Crystal; Space group; System; Method; Work function φ [eV]
Ru3Ir2Ni; P3m1; (11-20) surface, 6.7 Å film; r2SCAN meta-GGA; 4.62
Co2La6Rh; P-31m; (11-20) surface, d_slab = 13.9 Å; r²SCAN+rVV10; 2.68